DFT results

We ran RPBE//rev-vdW-DF2 on *SiHCl<sub>3</sub> → *SiHCl<sub>2</sub> + *Cl on the Si/Ti-terminated Ti<sub>5</sub>Si<sub>3</sub>(0001) facet (remark: the saddle has no imaginary mode on a rigid slab; the program warned about an electronic state; the barrier may be too low, as DFT didn't follow the whole path; it probably has a faster way to split) and found that its E<sub>TS</sub> − E(gas-phase reactant) is -1.23 eV. We ran PBEsol on bismuth cluster (n = 6) on a monolayer MoSe<sub>2</sub> support (lowest-energy structure found, unreacted with the surface) (remark: the same calculation in r2SCAN+rVV10 missed its lab check; a cluster changed between flat and heaped in this method; the flat form isn't level) and found that its energy released per atom when isolated adatoms aggregate into the cluster (positive if exothermic) is 2.11 eV, its energy cost of splitting off one atom as an isolated adatom is 2.56 eV, its per-atom atomization energy of the supported cluster, to free atoms and the bare surface is 2.47 eV, its fragmentation energy, N → 4 + 2 atoms, both fragments adsorbed is 1.48 eV and its fragmentation energy, N → 3 + 3 atoms, both fragments adsorbed is 2.59 eV. When the reaction 5 MoOCl4(g) + 13/3 Si3H8(g) → Mo5Si3(s) + 5 SiCl4(g) + 5 SiO(g) + 52/3 H2(g) is calculated with rev-vdW-DF2 (remark: this method missed its lab check, putting depositions too far uphill), the reaction energy from total electronic energies is -9.60 eV, the reaction free energy ΔG(T = 200 °C, p<sub>i</sub> = 1 bar for each gas) is -19.58 eV, the reaction free energy ΔG(T = 300 °C, p<sub>i</sub> = 1 bar for each gas) is -21.46 eV and the reaction free energy ΔG(T = 400 °C, p<sub>i</sub> = 1 bar for each gas) is -23.34 eV. When Si on N's site next to Si on N's site in β-Si3N4 (P63/m) (charge -1, spin 1/2, on the N site with 3 Si at a mean 1.73 Å and the N site with 3 Si at a mean 1.73 Å, about C1 symmetry, nucleus: Si with 3 N at 1.75 to 1.81 Å and 1 Si at 2.17 Å, with the most spin) is calculated with DD-PBE0 on HSE06 geometries (remark: this charge is never the stable one; the isotropic part lacks core polarization), the ²⁹Si isotropic hf coupling (A<sub>xx</sub> + A<sub>yy</sub> + A<sub>zz</sub>)/3 is -83.9 MHz and the anisotropic ²⁹Si hyperfine constant b (A∥ = a + 2b) is -18.6 MHz. We ran PBE0-D3(BJ)//ωB97X-D3(BJ) on the gas-phase ligand exchange Ni(CH2CHCH2)Cp + Ga(CH3)3 → Ni(CH3)Cp + Ga(CH2CHCH2)(CH3)2 (remark: not checked against measurements) and found that its H(products) − H(reactants) at 298 K is 104.1 kJ/mol. We ran HSE06 on Ga-site Cd complexed with Ga-site Sc in GaN (charge 0, spin 1/2, about Cs symmetry, nucleus: Ga with 4 N at 1.93 to 1.95 Å, 1.95 Å from the atom with the most spin) (remark: the isotropic part lacks core polarization) and found that its ⁶⁹Ga principal hyperfine coupling constant (smallest in magnitude) is -83.9 MHz, its ⁶⁹Ga principal hyperfine coupling constant (second largest in magnitude) is -86.7 MHz and its ⁶⁹Ga A-tensor eigenvalue of largest magnitude is -86.9 MHz. When an intermediate species in the vapor-phase oxidative addition Ru(CH<sub>2</sub>CHCH<sub>2</sub>)<sub>2</sub> + Si<sub>2</sub>H<sub>6</sub> → Ru(CH<sub>2</sub>CHCH<sub>2</sub>)<sub>2</sub>(SiH<sub>3</sub>)<sub>2</sub> (2S+1 = 1, both reactant-side and product-side bonds present) is calculated with PW6B95-D3(BJ)//ωB97X-D3(BJ) (remark: not checked against measurements), the relative enthalpy ΔH at 298 K (isolated reactants taken as zero) is -173.4 kJ/mol. We ran r2SCAN on a free-standing (001) slab, 1.91 nm thick, of RhSi (Pnma) (atomic layers: 24, termination: Si on Rh (both surfaces), as-cut outer layer spacing: 0.93 Å) and found that its optimized spacing between layers 1 and 2, counted from the top surface is 0.797 Å, its optimized spacing between layers 2 and 3, counted from the top surface is 0.521 Å and its optimized spacing between layers 3 and 4, counted from the top surface is 0.967 Å. When a Li interstitial defect in Ge<sub>4</sub>SeS<sub>3</sub> (P-1) (atomically ordered alloy, each species in equilibrium with its pure elemental phase) is calculated with r²SCAN+rVV10 with HSE06 band edges (remark: a lower state may be missing; not checked against measurements), the E<sub>form</sub> (E<sub>F</sub> at midgap) is -0.80 eV and the preferred defect charge q with the electron chemical potential at mid-gap is 1 e. When F absorbed interstitially beneath the Ni-terminated (100) surface of δ-phase Ni<sub>2</sub>Si (b<a<c axes, F at 1.9 atoms per nm², lowest-energy site in the 0–2.15 Å depth range) is calculated with BEEF-vdW on rescaled rev-vdW-DF2 geometries (remark: the same calculation in rev-vdW-DF2 missed its lab check on pure metals; the clean slab may be magnetic), the E<sub>abs</sub> of F (gas ref. HF − 0.5 H<sub>2</sub>, exothermic negative) is 2.54 eV. When a w-Al<sub>0.67</sub>Sc<sub>0.33</sub>N(0001) capacitor (W(110) electrodes, shorted, V = 0) (8 cation planes thick, ordered alloy with zigzag chains of the rarer cation, bcc W strained to fit the film, abrupt single-domain model, polarized from bottom to top, with one N moved from the film's outermost layer into the electrode at the top interface, one per 83 Å², neutral cell) is calculated with PBEsol on r²SCAN+rVV10 geometries (remark: not checked against measurements), the energy cost of moving the N atom from the film into the electrode is 1.90 eV. We ran PBEsol on the band of the bend of SH bonded to Hf and Zn (the 4th highest in wavenumber of 4 such; one mode per cell) at the reacting site after the step S-H* + HfCl4 → S-HfCl3* + HCl on zinc-blende ZnS(110) slab bearing two intact H<sub>2</sub>S, one SH and one H for every three surface Zn atoms (in-plane cell area of 1.2 nm²) (remark: the product may have lower forms; less sure, as it couples to atoms that were held) and found that its harmonic normal-mode frequency is 386 1/cm. We ran RPBE//rev-vdW-DF2 on the reaction Co(EtCp)* → Co(cyclo[C(CHCH3)CHCHCHCH])* + H* on Co/Si-terminated CoSi2(110) (remark: this method puts whole depositions too far uphill; the surface itself rearranges) and found that its energy change of the surface reaction, each species adsorbed on its own is 0.55 eV. We ran transition-state theory on r²SCAN+rVV10 on the reaction O-H* + Si2Cl6 → O-Si(SiCl3)Cl2* + HCl (first ligand exchange; SiCl3 = trichlorosilyl) on hydroxylated wurtzite ZnO(10-10) with 3.0 terminal OH, 3.0 bridging OH and 3.0 H<sub>2</sub>O per nm² (A = 1.34 nm² per surface cell) (remark: this method missed its lab check on barriers; a barrierless path may exist; a lower path may exist; a more strongly bound state lies off this path) and found that its log10 of the rate constant in s⁻¹ from the adsorbed state at 100 °C is 7.6, its log10 of the rate constant in s⁻¹ from the adsorbed state at 200 °C is 8.7, its log10 of the rate constant in s⁻¹ from the adsorbed state at 300 °C is 9.4 and its log10 of the rate constant in s⁻¹ from the adsorbed state at 400 °C is 9.9. We ran optB88-vdW//rev-vdW-DF2 on CH<sub>3</sub>CH<sub>2</sub>CH<sub>2</sub>(ads) → CH<sub>3</sub>CHCH<sub>2</sub>(ads) + H(ads) on the Rh(100) surface (remark: not checked against measurements) and found that its energy change of the surface reaction, each species adsorbed on its own is -0.46 eV. We ran HSE06 on r²SCAN geometries on an O atom (bonded to 2 In and 2 Zn; 3.13 Å from the defect) at an O vacancy holding one H (charge +1; as H on metal; the missing O was bonded to 2 In and 1 Zn; nearest metals Zn at 2.0 Å, In at 2.1 Å, In at 2.5 Å, Zn at 2.8 Å and Zn at 3.2 Å) in amorphous In-Zn-O with In:Zn = 1:5 (remark: such values missed their lab check; a learned potential made the glass) and found that its electric quadrupole coupling constant C_Q of the O-17 nucleus is 4.77 MHz.